According to r2SCAN, the (012) surface of UTaC2 (space group Pnma) has a surface energy σ of 2.57 J/m2.

According to r2SCAN, the (21-30) surface of Hg2IrNa3Sn3 (space group P-62m) has a surface energy σ of 0.53 J/m2.

According to r2SCAN, the (112) surface of V2W (space group Cmme) has a surface energy σ of 3.10 J/m2.

According to r²SCAN+rVV10, the (20-1) surface of actinium iodide (space group P21/m) has a surface energy σ of 0.22 J/m2.

At the PBEsol level, the (20-23) surface of BeCo3U2 (space group P63/mmc) (nonmagnetic calculation) shows a surface energy σ of 2.76 J/m2.

According to r2SCAN, the (100) surface of Al4La4Li10O20SiSr (space group Cm) has a surface energy σ of 1.30 J/m2.

According to r2SCAN, the (100) surface of Al5GeNi2 (space group P21/m) (nonmagnetic calculation) has a surface energy σ of 1.10 J/m2.

At the r2SCAN level, the (010) surface of scandium borate (space group C2/c) shows a surface energy σ of 0.85 J/m2.

At the r²SCAN+rVV10 level, the (30-1) surface of Cs7Ca2H11 (space group C2/m) (remark: perhaps lowered by a distortion) shows a surface energy σ of 0.28 J/m2.

According to r²SCAN+U, the (101) surface of alpha-molybdenum trioxide has a surface energy σ of 0.24 J/m2.

According to r2SCAN, the (116) surface of ThCu2Ge2 (space group I4/mmm) has a surface energy σ of 1.19 J/m2.

At the r2SCAN level, the (114) surface of CoNb2OsSn2 (space group I-42d) shows a surface energy σ of 2.02 J/m2.

At the r2SCAN level, the (112) surface of ReW3Zr2 (space group Pmma) shows a surface energy σ of 3.19 J/m2.

At the r²SCAN+rVV10 level, the (11-1) surface of Ra3SnSi3Se (space group C2/m) shows a surface energy σ of 0.66 J/m2.

According to r²SCAN+rVV10, the (10-1) surface of Te3ThTl2 (space group C2/m) has a surface energy σ of 0.40 J/m2.

At the r²SCAN+rVV10 level, the (10-10) surface of NiAs-type barium oxide shows a surface energy σ of 0.86 J/m2.

At the r2SCAN level, the (101) surface of In8Ga7Al16IrO48 (space group P1) shows a surface energy σ of 0.52 J/m2.

According to r²SCAN+rVV10, the (0001) surface of CNb2Se2 (space group P63mc) has a surface energy σ of 0.21 J/m2.

At the r2SCAN level, the (310) surface of Ni5Zn8 (space group I-43m) (nonmagnetic calculation) shows a surface energy σ of 1.66 J/m2.

According to r2SCAN, the (010) surface of IrP3Si (space group Pc) has a surface energy σ of 1.61 J/m2.

At the r2SCAN level, the (10-11) surface of N36Zr35 (space group P-6m2) shows a surface energy σ of 2.13 J/m2.

At the r²SCAN+rVV10 level, the (0001) surface of ScSiSe3 (space group R-3) shows a surface energy σ of 0.14 J/m2.

At the r2SCAN level, the (010) surface of Al9Co3Y2 (space group Cmcm) (nonmagnetic calculation) shows a surface energy σ of 1.73 J/m2.

At the r2SCAN level, the (01-15) surface of CdInO2 (space group R-3m) (remark: perhaps lowered by a distortion) shows a surface energy σ of 0.02 J/m2.

At the r2SCAN level, the (-143) surface of Al2Ge2O7 (space group P-1) shows a surface energy σ of 1.46 J/m2.

According to r2SCAN, the (010) surface of FeCo2Ge2As4 (space group P21/c) (no spin) has a surface energy σ of 1.26 J/m2.

According to r²SCAN+rVV10, the (510) surface of Al5AsP4 (space group Cmc21) has a surface energy σ of 1.01 J/m2.

At the PBEsol level, the (301) surface of TaNb3N5 (space group Cm) shows a surface energy σ of 1.54 J/m2.

According to r²SCAN+rVV10, the (01-11) surface of AcLaO3 (space group P3m1) has a surface energy σ of 0.91 J/m2.

At the r2SCAN level, the (3-2-12) surface of Os3WZr3 (space group R-3) shows a surface energy σ of 2.53 J/m2.

According to r²SCAN+U, the (100) surface of Mg7MnO8 (space group Fm-3m) has a surface energy σ of 1.02 J/m2.

At the r2SCAN level, the (001) surface of BST50 (space group P4/mmm) shows a surface energy σ of 1.11 J/m2.